r2SCAN predicts that Sr2AlO4 in I4/mmm, No. 139 has a rms displacement at 298 K (Sr, c) of 0.068 Å, a rms displacement at 298 K (Sr, perpendicular to c) of 0.078 Å, a rms displacement at 298 K (Al, c) of 0.072 Å, a rms displacement at 298 K (Al, perpendicular to c) of 0.062 Å, a rms displacement at 298 K (O, c) of 0.080 Å and a rms displacement at 298 K (O, perpendicular to c) of 0.085 Å.

r2SCAN gives Ca5Si2N6 in C2/c, No. 15 a rms displacement at 298 K (N, a) of 0.088 Å, a rms displacement at 298 K (N, b) of 0.086 Å and a rms displacement at 298 K (N, c) of 0.077 Å.

r2SCAN predicts that Ag3SbS4 in Pmn21, No. 31 has a rms displacement at 298 K (S, a) of 0.154 Å, a rms displacement at 298 K (S, b) of 0.156 Å and a rms displacement at 298 K (S, c) of 0.149 Å.

r2SCAN+rVV10 predicts that MoTeSe in R3m, No. 160 has a rms displacement at 298 K (Mo, c) of 0.070 Å, a rms displacement at 298 K (Mo, perpendicular to c) of 0.072 Å, a rms displacement at 298 K (Te, c) of 0.076 Å, a rms displacement at 298 K (Te, perpendicular to c) of 0.078 Å, a rms displacement at 298 K (Se, c) of 0.075 Å and a rms displacement at 298 K (Se, perpendicular to c) of 0.080 Å.

r2SCAN+rVV10 gives PdSnSe3 in C2/m a rms displacement at 298 K (Pd, a) of 0.136 Å, a rms displacement at 298 K (Pd, b) of 0.091 Å, a rms displacement at 298 K (Pd, c) of 0.114 Å, a rms displacement at 298 K (Sn, a) of 0.148 Å, a rms displacement at 298 K (Sn, b) of 0.100 Å and a rms displacement at 298 K (Sn, c) of 0.128 Å.

r2SCAN gives hambergite (Be2(BO3)(OH)) a rms displacement at 298 K (B, a) of 0.059 Å, a rms displacement at 298 K (B, b) of 0.074 Å, a rms displacement at 298 K (B, c) of 0.071 Å, a rms displacement at 298 K (O, a) of 0.069 Å, a rms displacement at 298 K (O, b) of 0.084 Å and a rms displacement at 298 K (O, c) of 0.081 Å.

r2SCAN gives LiCaAs in Pnma, No. 62 a rms displacement at 298 K (As, a) of 0.088 Å, a rms displacement at 298 K (As, b) of 0.083 Å and a rms displacement at 298 K (As, c) of 0.095 Å.

r2SCAN predicts that ZrGeO4 in I41/a has a rms displacement at 298 K (Zr, c) of 0.053 Å, a rms displacement at 298 K (Zr, perpendicular to c) of 0.055 Å, a rms displacement at 298 K (Ge, c) of 0.063 Å, a rms displacement at 298 K (Ge, perpendicular to c) of 0.052 Å, a rms displacement at 298 K (O, c) of 0.070 Å and a rms displacement at 298 K (O, perpendicular to c) of 0.070 Å.

r2SCAN+rVV10 gives Cs6PbS4 in P63mc, No. 186 a rms displacement at 298 K (Cs, c) of 0.204 Å, a rms displacement at 298 K (Cs, perpendicular to c) of 0.180 Å, a rms displacement at 298 K (Pb, c) of 0.167 Å, a rms displacement at 298 K (Pb, perpendicular to c) of 0.137 Å, a rms displacement at 298 K (S, c) of 0.198 Å and a rms displacement at 298 K (S, perpendicular to c) of 0.175 Å.

r2SCAN+rVV10 predicts that GeSb in C2/m, No. 12 has a rms displacement at 298 K (Ge, a) of 0.129 Å, a rms displacement at 298 K (Ge, b) of 0.102 Å, a rms displacement at 298 K (Ge, c) of 0.114 Å, a rms displacement at 298 K (Sb, a) of 0.124 Å, a rms displacement at 298 K (Sb, b) of 0.107 Å and a rms displacement at 298 K (Sb, c) of 0.116 Å.

r2SCAN+rVV10 gives CH4N3Rb in Pnma a rms displacement at 298 K (Rb, a) of 0.150 Å, a rms displacement at 298 K (Rb, b) of 0.147 Å, a rms displacement at 298 K (Rb, c) of 0.143 Å, a rms displacement at 298 K (C, a) of 0.121 Å, a rms displacement at 298 K (C, b) of 0.123 Å and a rms displacement at 298 K (C, c) of 0.128 Å.

r2SCAN predicts that NaSr4Sb3O12 in P21/c, No. 14 has a rms displacement at 298 K (Sb, a) of 0.057 Å, a rms displacement at 298 K (Sb, b) of 0.056 Å, a rms displacement at 298 K (Sb, c) of 0.057 Å, a rms displacement at 298 K (O, a) of 0.092 Å, a rms displacement at 298 K (O, b) of 0.091 Å and a rms displacement at 298 K (O, c) of 0.089 Å.

r2SCAN+U predicts that MnP2O6 in C2/c, No. 15 has a rms displacement at 298 K (Mn, a) of 0.097 Å, a rms displacement at 298 K (Mn, b) of 0.088 Å, a rms displacement at 298 K (Mn, c) of 0.103 Å, a rms displacement at 298 K (P, a) of 0.091 Å, a rms displacement at 298 K (P, b) of 0.083 Å and a rms displacement at 298 K (P, c) of 0.101 Å.

r2SCAN+rVV10 gives hexagonal BaBr2 a rms displacement at 298 K (Ba, c) of 0.132 Å, a rms displacement at 298 K (Ba, perpendicular to c) of 0.128 Å, a rms displacement at 298 K (Br, c) of 0.139 Å and a rms displacement at 298 K (Br, perpendicular to c) of 0.137 Å.

r2SCAN gives Mn2ZrS4 in P4122, No. 91 a rms displacement at 298 K (Mn, c) of 0.112 Å, a rms displacement at 298 K (Mn, perpendicular to c) of 0.111 Å, a rms displacement at 298 K (Zr, c) of 0.106 Å, a rms displacement at 298 K (Zr, perpendicular to c) of 0.104 Å, a rms displacement at 298 K (S, c) of 0.100 Å and a rms displacement at 298 K (S, perpendicular to c) of 0.100 Å.

r2SCAN+U predicts that Ca5CoO6 in C2/m has a rms displacement at 298 K (Ca, a) of 0.070 Å, a rms displacement at 298 K (Ca, b) of 0.070 Å, a rms displacement at 298 K (Ca, c) of 0.070 Å, a rms displacement at 298 K (Co, a) of 0.097 Å, a rms displacement at 298 K (Co, b) of 0.089 Å and a rms displacement at 298 K (Co, c) of 0.086 Å.

r2SCAN gives CaZrGeO5 in P-1, No. 2 a rms displacement at 298 K (Ca, a) of 0.088 Å, a rms displacement at 298 K (Ca, b) of 0.080 Å, a rms displacement at 298 K (Ca, c) of 0.140 Å, a rms displacement at 298 K (Zr, a) of 0.070 Å, a rms displacement at 298 K (Zr, b) of 0.065 Å and a rms displacement at 298 K (Zr, c) of 0.065 Å.

r2SCAN+rVV10 predicts that YAlC in Cmcm, No. 63 has a rms displacement at 298 K (C, a) of 0.062 Å, a rms displacement at 298 K (C, b) of 0.078 Å and a rms displacement at 298 K (C, c) of 0.072 Å.

r2SCAN+U gives MnHf(SO4)3 in R3c a rms displacement at 298 K (Mn, c) of 0.098 Å, a rms displacement at 298 K (Mn, perpendicular to c) of 0.103 Å, a rms displacement at 298 K (Hf, c) of 0.072 Å, a rms displacement at 298 K (Hf, perpendicular to c) of 0.079 Å, a rms displacement at 298 K (S, c) of 0.090 Å and a rms displacement at 298 K (S, perpendicular to c) of 0.097 Å.

r2SCAN+rVV10 gives Tb7CoI12 in R-3, No. 148 a rms displacement at 298 K (Tb, c) of 0.109 Å, a rms displacement at 298 K (Tb, perpendicular to c) of 0.109 Å, a rms displacement at 298 K (Co, c) of 0.094 Å, a rms displacement at 298 K (Co, perpendicular to c) of 0.091 Å, a rms displacement at 298 K (I, c) of 0.140 Å and a rms displacement at 298 K (I, perpendicular to c) of 0.134 Å.

r2SCAN+rVV10 gives defect chalcopyrite CdAl2Se4 in I-4, No. 82 a rms displacement at 298 K (Cd, c) of 0.135 Å, a rms displacement at 298 K (Cd, perpendicular to c) of 0.119 Å, a rms displacement at 298 K (Al, c) of 0.101 Å, a rms displacement at 298 K (Al, perpendicular to c) of 0.105 Å, a rms displacement at 298 K (Se, c) of 0.107 Å and a rms displacement at 298 K (Se, perpendicular to c) of 0.106 Å.

r2SCAN predicts that CoInCrS3 in P21/m has a rms displacement at 298 K (Co, a) of 0.112 Å, a rms displacement at 298 K (Co, b) of 0.094 Å, a rms displacement at 298 K (Co, c) of 0.088 Å, a rms displacement at 298 K (In, a) of 0.231 Å, a rms displacement at 298 K (In, b) of 0.209 Å and a rms displacement at 298 K (In, c) of 0.263 Å.

r2SCAN gives CaAgScS3 in P21/m, No. 11 a rms displacement at 298 K (Ag, a) of 0.256 Å, a rms displacement at 298 K (Ag, b) of 0.230 Å, a rms displacement at 298 K (Ag, c) of 0.123 Å, a rms displacement at 298 K (Ca, a) of 0.115 Å, a rms displacement at 298 K (Ca, b) of 0.097 Å and a rms displacement at 298 K (Ca, c) of 0.127 Å.

r2SCAN+U+rVV10 predicts that Al2VCl8 in C2/c, No. 15 has a rms displacement at 298 K (Al, a) of 0.142 Å, a rms displacement at 298 K (Al, b) of 0.155 Å, a rms displacement at 298 K (Al, c) of 0.122 Å, a rms displacement at 298 K (V, a) of 0.137 Å, a rms displacement at 298 K (V, b) of 0.150 Å and a rms displacement at 298 K (V, c) of 0.112 Å.